Q: What does r2SCAN on HSE06 geometries give for In_{C} in carbon in Fd-3m (charge +1, spin 1, about C3v symmetry, nucleus: C with 4 C at 1.50 to 1.57 Å, 1.5 Å from the atom with the most spin, mean of 6 alike) (remark: in a test radical the isotropic part was over 25% off the all-electron value)?
A: The isotropic ¹³C hyperfine coupling constant is -5.18 MHz and the b(¹³C) (where A∥ = a + 2b) is 1.55 MHz.

Q: What does PBEsol on HSE06 geometries give for the B_{Si}–Mg_{Si} pair in 4H-silicon carbide (4H polytype, charge 0, spin 3/2, on the quasi-cubic site of Si and the quasi-cubic site of Si, about C1 symmetry, nucleus: C with 1 B at 1.77 Å and 3 Si at 1.89 to 1.90 Å, 2.62 Å from the atom with the most spin) (remark: the ground state is unsure)?
A: The isotropic ¹³C hyperfine coupling constant is 15.4 MHz, the b(¹³C) (where A∥ = a + 2b) is 3.24 MHz and the Voronoi spin population of the atom is 0.120 electrons.